DFT results

tetragonal SrCoF₄ (space group I4/mcm) / r2SCAN+U (remark: has imaginary modes; without LO-TO splitting) / highest phonon wavenumber at q = 0 (without LO–TO splitting): 464 cm-1
triclinic Mg₄TiN₄ (space group P1̄), conduction electrons / r2SCAN with spin–orbit coupling / absolute Seebeck coefficient S(T = 900 K) at doping level N = 1e+18 cm⁻³: -555 μV/K / absolute Seebeck coefficient S(T = 900 K) at doping level N = 1e+19 cm⁻³: -358 μV/K / absolute Seebeck coefficient S(T = 900 K) at doping level N = 1e+20 cm⁻³: -174 μV/K
NaCu3Te2 (space group R-3m) / DFT (r2SCAN) / maximum Pockels coefficient r_max: 0.00 pm/V / maximum n³r: 0.00 pm/V / largest n³r divided by the dielectric constant along the field: 0.00 pm/V
åkermanite-type Sr₂CoSi₂O₇, temperature: 300 K / r2SCAN+U / a-axis lattice thermal conductivity of a single 100 nm grain: 1.7 W/(m K) / single-grain lattice thermal conductivity κ_l (b axis, 100 nm grain): 1.7 W/(m K) / grain-interior phonon thermal conductivity parallel to c at 100 nm grain size: 1.5 W/(m K)